DFT results

Calculations on hexagonal BeCrS7Y3 (space group P63) with DFT-r2SCAN yield an ab-plane hole mass of 1.3 m_e and a c-axis hole effective mass of 0.73 m_e.
Calculations on rhombohedral NiO6RhSr3 (space group R-3c) with r2SCAN+U yield a C11 of 203 GPa, a C12 of 84.5 GPa, a C13 of 64.2 GPa, a C33 of 250 GPa, a C44 of 46.2 GPa and a C14 of 0.3 GPa.
Calculations on tetragonal Mo4Ta (space group I4/mmm) with DFT-r2SCAN yield a density of states at the Fermi energy including spin-orbit interaction of 0.37 per eV per atom.
Calculations on orthorhombic AuBaLiSe2 (space group Cmme) with r2SCAN with spin–orbit coupling yield a hole-band spin splitting of 0.00 meV, a spin-splitting parameter α of the valence band of 0.00 eV Å, a spin-orbit-induced spin splitting in the conduction band of 0.00 meV and a CB spin-splitting coefficient α of 0.00 eV Å.
Calculations on hexagonal As3CaRh6Si (space group P-6m2) with DFT-r2SCAN yield an ε2 at 3 eV excluding the intraband (Drude) term of 15 and an ε2 at 5 eV excluding the intraband (Drude) term of 8.6.
With r2SCAN+rVV10 shifted to the HSE06 gap, we obtain for orthorhombic rubidium disulfide (space group Immm) a na(589 nm) of 1.72, a real part of the refractive index for E ∥ b at 589 nm of 1.93 and a refractive index nc at 589 nm of 1.70.
With r2SCAN+U, we obtain for rhombohedral CrF6Mg (space group R-3) an effective mass of conduction electrons within the a–b plane of 8.3 m_e and a me* along c of 9.1 m_e.
With r2SCAN+U, we obtain for triclinic BaCuF8Pd2 (space group P-1) a zz component of the Ba electric-field-gradient tensor in its principal axis system of 16.3 ×10²¹ V/m², a Ba quadrupolar asymmetry parameter ηQ of 0.86, a magnitude of e²qQ/h at the Ba site of 92.8 MHz, a highest ν_NQR(Ba) of 51.8 MHz, a zz component of the Cu electric-field-gradient tensor in its principal axis system of 21.1 ×10²¹ V/m² and a Cu quadrupolar asymmetry parameter ηQ of 0.88.
With DFT-r2SCAN, we obtain for orthorhombic B6FLiO9 (space group Pna21) an electron m* (∥ a) of 0.95 m_e, a me* along c of 1.2 m_e and an effective electron mass in the b direction of 1.4 m_e.
Calculations on BiHgTeI (space group P3m1) with r2SCAN+rVV10 yield a formation energy relative to the convex hull of 107 meV per atom, an E_coh per atom of 2.01 eV/atom, a ρ of 6.77 g/cm3 and an E_form (SOC) of -0.124 eV/atom.
With r2SCAN with spin–orbit coupling, we obtain for monoclinic tin(II) metaphosphate (space group P21/c) a hole-band spin splitting of 0.00 meV, a spin-splitting parameter α of the valence band of 0.00 eV Å, a spin-orbit-induced spin splitting in the conduction band of 0.00 meV and a CB spin-splitting coefficient α of 0.00 eV Å.
With DFT-r2SCAN, we obtain for TiCoBeGa (space group F-43m) a minimum Co–Ga interatomic distance of 2.48 Å, a minimum Ti–Be interatomic distance of 2.48 Å and a minimum Ti–Co interatomic distance of 2.48 Å.
With r2SCAN+rVV10 shifted to the HSE06 gap, we obtain for orthorhombic Br2I2K2Pd (space group Pmm2) a static index of refraction (electronic only) of 1.94, a high-frequency relative permittivity of 3.77, a n(589 nm) of 2.07, a double refraction at long wavelengths of 0.348, an optical birefringence at 589 nm of 0.490 and a photon energy at which the direct absorption coefficient reaches 1 μm⁻¹ of 2.69 eV.
Calculations on hexagonal BiC2InSc4 (space group P-6m2) with DFT-r2SCAN yield an ε2 at 3 eV excluding the intraband (Drude) term of 9.0 and an ε2 at 5 eV excluding the intraband (Drude) term of 8.1.
Calculations on CsPbPaS4 (space group Imma) with r2SCAN+rVV10 yield a Cs 5p orbital occupancy per atom of 6.0, a mean energy of the filled cesium 5p states measured from the valence band edge of -7.68 eV, a Pb 6s orbital occupancy per atom of 1.9, a mean energy of the filled lead 6s states measured from the valence band edge of -6.69 eV, a Pb 6p orbital occupancy per atom of 1.4 and a Pa 6d orbital occupancy per atom of 2.7.
With r2SCAN+rVV10, we obtain for monoclinic C5H5BO4 (space group P21/c) a zz component of the B electric-field-gradient tensor in its principal axis system of 2.82 ×10²¹ V/m², a B quadrupolar asymmetry parameter ηQ of 0.21, a magnitude of e²qQ/h at the B site of 2.77 MHz and a highest ν_NQR(B) of 1.40 MHz.
Calculations on orthorhombic Ge2La5Te2 (space group Cmce) with r2SCAN+rVV10 yield a heat of formation of -1.30 eV/atom.
With DFT-r2SCAN, we obtain for monoclinic As2BiPd (space group C2/m) a Pd 4d projected DOS at the Fermi level (states/eV per Pd atom) of 0.21, a Bi 6s projected DOS at the Fermi level (states/eV per Bi atom) of 0.029, a Bi 6p projected DOS at the Fermi level (states/eV per Bi atom) of 0.59, an As 4s projected DOS at the Fermi level (states/eV per As atom) of 0.026 and an As 4p projected DOS at the Fermi level (states/eV per As atom) of 0.16.
With DFT-r2SCAN, we obtain for orthorhombic AlCuNi2 (space group Cmmm) a magnitude of e²qQ/h at the Cu site of 6.89 MHz, a highest ν_NQR(Cu) of 3.47 MHz, a zz component of the Al electric-field-gradient tensor in its principal axis system of -0.43 ×10²¹ V/m², an Al quadrupolar asymmetry parameter ηQ of 0.37, a magnitude of e²qQ/h at the Al site of 1.54 MHz and a highest ν_NQR(Al) of 0.449 MHz.
Calculations on tetragonal CuIr3La2Si4 (space group P-4m2) with DFT-r2SCAN yield a C11 of 222 GPa, a C12 of 116 GPa, a C13 of 127 GPa, a C33 of 232 GPa, a C44 of 74.3 GPa and a C66 of 16.7 GPa.
Calculations on cubic InNb6Sb (space group Pm-3) with DFT-r2SCAN yield a normalized volume derivative of the magnetic moment, (V/M)(dM/dV) of 3.50 and a B of 170 GPa.
With DFT-r2SCAN, we obtain for rhombohedral CInTi2 (space group R3m) an ε2 at 0.5 eV excluding the intraband (Drude) term of 40, an ε2 at 0.75 eV excluding the intraband (Drude) term of 42, an ε2 at 1 eV excluding the intraband (Drude) term of 29, an ε2 at 1.25 eV excluding the intraband (Drude) term of 22, an ε2 at 1.5 eV excluding the intraband (Drude) term of 18 and an ε2 at 2 eV excluding the intraband (Drude) term of 18.
Calculations on LaNiGa3 (space group I-4m2) with DFT-r2SCAN yield a La 5d projected DOS at the Fermi level (states/eV per La atom) of 0.62, a La 4f projected DOS at the Fermi level (states/eV per La atom) of 0.076, a Ni 3d projected DOS at the Fermi level (states/eV per Ni atom) of 0.67, a Ga 4s projected DOS at the Fermi level (states/eV per Ga atom) of 0.027 and a Ga 4p projected DOS at the Fermi level (states/eV per Ga atom) of 0.24.
With r2SCAN+rVV10, we obtain for monoclinic C3HClS3 (space group P21/c) a zz component of the H electric-field-gradient tensor in its principal axis system of 2.85 ×10²¹ V/m², a H quadrupolar asymmetry parameter ηQ of 0.07, a magnitude of e²qQ/h at the H site of 0.197 MHz, a highest ν_NQR(H) of 0.151 MHz, a zz component of the Cl electric-field-gradient tensor in its principal axis system of 37.9 ×10²¹ V/m² and a Cl quadrupolar asymmetry parameter ηQ of 0.07.